First-principles data

| Crystal | Symmetry | System | Functional | WF [eV] |
|---|---|---|---|---|
| Zr30NiIn4CBi18 | No. 157 | (10-10) facet, no spin | r2SCAN meta-GGA | 4.03 |
| Ca3SiO | No. 221 | (210) facet | DFT (PBEsol) | 2.83 |
| AcCo2Si2 | No. 62 | (001) facet, no spin | r2SCAN meta-GGA | 2.53 |
| ThCr2Si2-type SrCo2Si2 | I4/mmm | (103) surface, no spin | DFT (PBEsol) | 3.58 |
| Nb4SeS7 | No. 164 | (0001) facet | r2SCAN+rVV10 | 6.05 |
| Ba2Th2ScSb3S2 | No. 139 | (001) facet | r2SCAN+rVV10 | 1.56 |
| Mg3Rh2Pd2Pb | No. 123 | (104) facet | r2SCAN meta-GGA | 4.17 |
| Cu3Ta2O8 | No. 2 | (010) facet | DFT (PBEsol) | 6.07 |
| Cd2Zn | No. 164 | (11-20) facet | r2SCAN+rVV10 | 4.08 |
| LuIr2B2 | No. 139 | (001) facet, another cut | DFT (PBEsol) | 1.89 |
| TaPd3 | No. 194 | (10-10) facet | r2SCAN meta-GGA | 4.74 |
| BiHf3N2 | No. 194 | (0001) facet | r2SCAN meta-GGA | 4.51 |
| RbSc3Th2Se6 | No. 164 | (01-13) facet | r2SCAN meta-GGA | 2.85 |
| Ti6TaRu7 | R-3 | (12-32) surface | r2SCAN meta-GGA | 3.77 |
| CoZnB | No. 63 | (170) facet | r2SCAN meta-GGA | 4.52 |
| Ac3GeSe2 | Immm | (010) surface | r2SCAN meta-GGA | 2.39 |
| Ti2ReAl | No. 51 | (001) facet | r2SCAN meta-GGA | 4.47 |
| B2 MgAg | - | (111) facet | r2SCAN meta-GGA | 3.78 |
| NbMnCo2 | P4/mmm | (103) surface | r2SCAN meta-GGA | 4.13 |
| CuAl3 | No. 123 | (102) facet | r2SCAN meta-GGA | 4.22 |
| SnGe2 | No. 164 | (02-21) facet | r2SCAN meta-GGA | 4.22 |
| VTcSi4 | Cmmm | (111) surface | r2SCAN meta-GGA | 5.04 |
| PtTe6 | R-3 | (10-11) surface | r2SCAN+rVV10 | 4.82 |
| NiIr3 | No. 139 | (213) facet | r2SCAN meta-GGA | 5.09 |